First-principles data

pyrite-type MgTe2, start: r²SCAN; G₀W₀@r²SCAN; lowest direct QP gap from one-shot GW starting from r2SCAN: 2.23 eV; energy difference between the lowest direct and fundamental quasiparticle gaps (G₀W₀, r²SCAN starting point): 0.02 eV
LiBS2O8 in P-4; G₀W₀@r²SCAN; lowest direct QP gap from one-shot GW starting from r2SCAN: 10.89 eV; energy difference between the lowest direct and fundamental quasiparticle gaps (G₀W₀, r²SCAN starting point): 0.10 eV
Sr2AlAsO6 in Fm-3m; G₀W₀@r²SCAN; lowest direct QP gap from one-shot GW starting from r2SCAN: 4.19 eV; energy difference between the lowest direct and fundamental quasiparticle gaps (G₀W₀, r²SCAN starting point): 0.00 eV
C2CdLi2O6 in No. 148; G₀W₀@r²SCAN; lowest direct QP gap from one-shot GW starting from r2SCAN: 7.46 eV; energy difference between the lowest direct and fundamental quasiparticle gaps (G₀W₀, r²SCAN starting point): 0.88 eV